DFT results

Cs₂FeTiS₄ in No. 70
functional: r2SCAN+rVV10
cesium 5p occupation number per atom: 6.0
centroid of the occupied Cs 5p PDOS (E_VBM = 0): -8.45 eV
iron 3d occupation number per atom: 6.3
centroid of the occupied Fe 3d PDOS (E_VBM = 0): -3.31 eV
titanium 3d occupation number per atom: 2.7
sulfur 3p occupation number per atom: 4.9

Sc₅AsSe₅ in No. 12
functional: DFT (r2SCAN)
occupied Se 4p band center relative to the Fermi level: -4.26 eV